Calculated properties

Calculations on monoclinic ordered Ge₀.₈₇₅Si₀.₁₂₅ (Cm) (+0.75% axial strain in the [100] direction) with GFN1-xTB (tight binding) yield an energy relative to the unstrained cell of 0.416 meV/atom and a uniaxial stress, positive in tension of 0.738 GPa.
With SCAN+rVV10, we obtain for wurtzite GaP (pressurized to 4 GPa) (remark: doubtful) an electron effective mass of 0.31 electron masses. Experiment gives GaP (zincblende, F-43m) at ambient pressure an electron mass of 0.35 m_e (X minimum).
With HSE06, we obtain for cubic PbPdTi (F-43m) a theoretical band gap of 0.62 eV.
Calculations on Ga2SiSe (Aem2) with vdW-DF-cx yield an energy relative to the I-42d order of 21.68 meV/atom.
Calculations on hexagonal CoMnGe (P6₃/mmc) (uniaxial ε_[11-20] = -2.25%, ε_⊥ = 0) with r2SCAN yield a theoretical band gap of 0.00 eV.
With MVS, we obtain for ScOI (Pmmn) an electron effective mass of 1.34 electron masses.
With PBEsol, we obtain for monoclinic ordered Ge₁.₂₅Si₁.₇₅C (Pm) (pressurized to 15 GPa) a volume of 13.8 Å³ per atom.
Calculations on monoclinic Sn₂Cs₂STe₂ (C2/m) with MACE-MPA-0+D3(BJ) (machine-learned potential) yield a lowest optical phonon at the zone centre (negative if imaginary) of 28.71 cm⁻¹.
With MACE-MPA-0 (machine-learned potential), we obtain for NbTiN (P4/nmm) a bulk modulus of 203 GPa.
With r2SCAN, we obtain for MoWCoNi2Si4 (C2) (at 4 GPa) a lattice constant a of 6.644 Å, a lattice constant b of 12.08 Å, a lattice constant c of 6.647 Å, a density of 7.701 g/cm³, a mean distance to the nearest neighbour of 2.315 Å and a shortest distance from Co to its first shell of neighbours of 2.266 Å.
Calculations on Ag2CuSn (Fm-3m) with PBEsol+SOC yield a density of states within about 0.2 eV of the Fermi level of 0.224 states/eV per atom and a mean Fermi velocity of 11.52 10⁵ m/s.
Calculations on orthorhombic In₃Rh₄Sc (Pmmm) (+1.5% axial strain in the [010] direction) with CHGNet 0.3.0 (machine-learned potential) yield an energy relative to the unstrained cell of 0.620 meV/atom and a uniaxial stress, positive in tension of 0.761 GPa.